{"compound": "(0001) surface of hexagonal La2O3, initially bare, after adsorbing 11.6 HF per square nanometre", "system": "1.20 nm^2 surface supercell", "method": "r2SCAN+rVV10", "remark": "a rebuilt layer, which a real surface needn't reach; from a provisional projection", "mean ICOHP of the intact back bonds to La before the modification (surface O bonded to 1 H of the added atoms) [eV]": -3.91, "mean ICOHP of the intact back bonds to La after the modification (surface O bonded to 1 H of the added atoms) [eV]": -2.73}